DFT results

compound & case & functional & remark & Hf Bader charge (ground state) [e] & final-state partial charge on Hf from Bader analysis, including the charge of the core hole [e] \\
\hline
OH-terminated m-HfO$_{2}$($\bar{1}$11) (terminal OH: 2.3 nm⁻², bridging OH: 2.3 nm⁻²) & surface Hf atom (bonded to 6 O, and to O of the adsorbate; 1.6 Å below the adsorbate-free surface's top heavy atom) beside intact adsorbed SiMe3(OMe), surface concentration Γ = 0.76 nm⁻² & r2SCAN on r2SCAN+rVV10 geometries & at best metastable, as a reacted form is lower & 2.68 & 2.82 \\